With r2SCAN molecular dynamics, we obtain for the recoil ejection of SiBr from the surface of Si(100)-(2×1), with one Br on each dimer atom (kick along the outward normal to the group SiBr as a whole, which has 3 Si-Si bonds to the surface and whose Si lies 2.10 Å below the highest atom, 1.18 nm² cell at 0 K, one trajectory after a recoil of 17.36 eV) a force pulling the SiBr back (at 9.39 fs) of 3.37 eV/Å, a force pulling the SiBr back (at 19.23 fs) of 4.62 eV/Å, a force pulling the SiBr back (at 29.38 fs) of 4.08 eV/Å, a force pulling the SiBr back (at 39.95 fs) of 1.94 eV/Å, a force pulling the SiBr back (at 52.88 fs) of 1.58 eV/Å and a force pulling the SiBr back (at 64.61 fs) of 1.48 eV/Å.